Calculations on cation-codoped polar orthorhombic Hf₀.₅Zr₀.₅O₂ containing Ca (6.25% of cation sites) and Nb (12.5% of cation sites) (stress-free, one quasi-random Hf13Zr13Nb4Ca2O64 cell, uniform polarization reversal with oxygen crossing the cation planes, through Pbcm) with PBEsol (remark: the same calculation in r2SCAN+rVV10 missed its lab check; real films switch at far lower fields) yield an Ec,int from the path's maximum slope, forward direction of 17.1 MV/cm and an Ec,int from the path's maximum slope, backward direction of 20.9 MV/cm.

Calculations on polar orthorhombic ZrO₂ (space group 29) with cation-site Ca at 3.12% and compensating O vacancies on 1.56% of the O sublattice ((001) film at -1% biaxial strain, one quasi-random Zr31CaO63 cell, uniform polarization reversal with the polar and spacer layers swapping roles) with r²SCAN (remark: the same calculation in r2SCAN+rVV10 missed its lab check; real films switch at far lower fields) yield an Ec,int from the path's maximum slope, forward direction of 8.0 MV/cm and an Ec,int from the path's maximum slope, backward direction of 6.9 MV/cm.